Simulation summary

compound & space group & system & theory & result \\
\hline
PtIrTe$_{3}$ & R$\bar{3}$m & - & r2SCAN+rVV10 & mean atomic volume 24 A^3/atom \\
NaAs & P2$_{1}$2$_{1}$2$_{1}$ & - & HSE06 & calculated min. direct gap 1.20 eV \\
KNa(N$_{3}$)$_{2}$ & P4/mcc & - & r2SCAN, of the electrons alone, at long wavelengths & refractive index 1.608; birefringence magnitude 0.251 \\
Ca$_{3}$BeTiN$_{4}$ & Pnna & gap: HSE06, wavelength: 589, thickness: 500 & PBEsol & calculated Kane energy at the minimum direct band gap 0.00 eV \\